formula, symmetry, functional, states at the Fermi level [per eV per atom]
intermetallic La6Cu2Ag, Immm, r2SCAN, 1.12